compound & space group & functional & E$_{vac}$ − E$_{F}$ [eV] \\
\hline
Ir$_{4}$SrB$_{4}$(100) surface & #86 & DFT (r2SCAN) & 3.10 \\
ZnTiHfN(001) surface & #63 & DFT (r2SCAN) & 3.64 \\
Cd$_{5}$Au$_{2}$Ca(121) surface & #71 & DFT-PBEsol & 3.94 \\
Ga$_{3}$Nb$_{2}$Hf$_{3}$(21$\bar{3}$1) surface & #193 & DFT (r2SCAN) & 4.13 \\